DFT results

Task: estimate the TASK result for a sheet of GeP (space group P-3m1) (1 layer).
Answer: electron affinity 4.15 eV

Task: estimate the r²SCAN result for the (10-10) surface of Ba2LaAg6 (space group P6/mmm) (7.2 Å film).
Answer: mean distance to the nearest neighbour 2.925 Å, distance between the film's outermost nuclei 4.664 Å and shortest distance between two atoms 2.679 Å

Task: estimate the GGA-PBEsol result for In incorporated on the Ga sublattice (site 1 of 3) in Ga$_{4}$ZnAu$_{3}$La$_{2}$ (space group #115) (1 out of 16).
Answer: substitution energy 0.37 eV

Q: What does r²SCAN give for Zr$_{3}$Cd (space group #69)?
A: The density of states within about 0.4 eV of the Fermi level is 0.923 states/eV per atom, the shear modulus (Hill average) is 45.10 GPa, the Young's modulus (Hill average) is 117.0 GPa, the Poisson's ratio (Hill average) is 0.296, the longitudinal speed of sound in a polycrystal is 4.640 km/s and the transverse speed of sound in a polycrystal is 2.496 km/s.

Task: estimate the vdW-DF3-opt2 result for the (100) surface of W7Ag (space group Cmmm) (7.9 Å film).
Answer: work function 4.52 eV

Task: estimate the r²SCAN result for a (100)-oriented film of PtZr$_{2}$Si$_{2}$Ge (around 8 Å in thickness, indices relative to the ordered structure's axes, outermost Ge exchanged for Sn).
Answer: work function 4.20 eV

Q: What does r²SCAN give for a neutral Au-on-Rh antisite defect in Au$_{2}$RhSc$_{3}$ (space group #123) (simulation box of 24 atoms)?
A: The density of states within about 0.4 eV of the Fermi level is 0.646 states/eV per atom.

Q: What does r²SCAN give for a neutral La vacancy in LaPtInGa2 (space group P4/nmm) (30-atom cell)?
A: The density of states within about 0.4 eV of the Fermi level is 0.463 states/eV per atom.

Q: What does GGA-PBEsol give for Li incorporated on the Cu sublattice in CuZrSi$_{2}$ (space group #129) (1 out of 8)?
A: The substitution energy is 0.30 eV.

Q: What does r²SCAN give for Ga$_{6}$InCd$_{2}$Zn$_{3}$Sr$_{3}$ (space group #5)?
A: The energy of formation is -0.40 eV/atom.

Q: What does MACE-MPA-0 (machine-learned potential) give for a neutral In vacancy (site 2 of 2) in PtPd12In3 (space group P4/mmm) (32-atom cell, from the pure elements)?
A: The defect formation energy is 3.24 eV.

Task: estimate the GGA-PBEsol result for AlIn$_{2}$P$_{3}$ (space group #21).
Answer: calculated widest gap near the Fermi level 1.319 eV and calculated gap between filled and empty levels 1.319 eV